[transition-state theory on r²SCAN+rVV10 (no better than guessing on published processes)] bare Cu(111) surface relative to amorphous SiO2 with 4.1 OH nm⁻², initial uptake of methoxo(methyl)bis(methylcyclopentadienyl)hafnium after the inhibitor butanethiol (100 Pa; a full layer wherever it stays), gas-phase precursor at a pressure of 10 Pa (remark: this method missed its lab check on sticking probabilities; first steps on ideal surfaces, not a film's selectivity; one patch of a glass that a learned potential made; the limits are for a further step that takes 1 s or no time; the reference surface relaxed to a lower form; the slab has a lower form; this approach missed its lab check on selectivity; uptake on Cu(111) is rough): lower limit of log10 of the uptake rate on Cu(111) over that on SiO2 (150 °C) = -48.3, lower limit of log10 of the uptake rate on Cu(111) over that on SiO2 (250 °C) = -42.0, upper limit of log10 of the uptake rate on Cu(111) over that on SiO2 (150 °C) = -31.1, upper limit of log10 of the uptake rate on Cu(111) over that on SiO2 (250 °C) = -25.8